[rev-vdW-DF2//r2SCAN+rVV10] W(NtBu)2(NMe2)2 adsorbed on fluorinated monoclinic HfO2(-111), with 18.3 F per nm², undissociated, 0.57 molecules/nm² (remark: not checked against measurements; the surface is metastable, as it has a lower form; a bond of the surface opens): electronic adsorption energy ΔE_ads, exothermic negative = -1.24 eV
[RPA@PBEsol//r2SCAN+rVV10] SiCl4 adsorbed on silicon (100)-(2×1) terminated with one Cl per dimer atom, undissociated, 0.85 molecules/nm² (remark: not checked against measurements): electronic adsorption energy ΔE_ads, exothermic negative = -0.23 eV
[CCSD(T)-corrected RPA+rSE//r2SCAN+rVV10] HF on the siloxane-terminated α-quartz SiO2(0001) surface, undissociated, 0.70 molecules/nm² (remark: not checked against measurements): electronic adsorption energy ΔE_ads, exothermic negative = -0.20 eV
[HSE06-D3//r2SCAN+rVV10] SH-adsorbed hydroxylated α-Al2O3 (0001) surface, 15.3 bridging OH groups/nm², undissociated, 0.73 molecules/nm² (remark: not checked against measurements): electronic adsorption energy ΔE_ads, exothermic negative = -0.57 eV
[rev-vdW-DF2] Ni(CO)4 on the Al/Ni-terminated (110) surface of NiAl (remark: this method missed its lab check): adsorbate binding energy (negative = attractive) = -0.55 eV, energy of formation from Ni(s), CH4(g), H2O(g) and H2(g) = 7.61 eV
[optB88-vdW//rev-vdW-DF2] cyclo[C(CH3)CH2CH2CH2CH2CH] adsorbed on Mo(110) (remark: the same calculation in rev-vdW-DF2 missed its lab check): adsorbate binding energy (negative = attractive) = -1.42 eV, energy of formation from CH4(g) and H2(g) = 4.25 eV
[rev-vdW-DF2//r2SCAN+rVV10] SiMe3Cl adsorbed on Ge(100)-(2×1), with one H on each dimer atom, undissociated, 0.78 molecules/nm² (remark: not checked against measurements): electronic adsorption energy ΔE_ads, exothermic negative = -0.30 eV
[r2SCAN+rVV10//rev-vdW-DF2] Si-terminated hexagonal MoSi2(10-11) with adsorbed MoOCl2 (remark: the same calculation in rev-vdW-DF2 missed its lab check): adsorbate binding energy (negative = attractive) = -4.38 eV, energy of formation from Mo(s), HCl(g), H2O(g) and H2(g) = -3.42 eV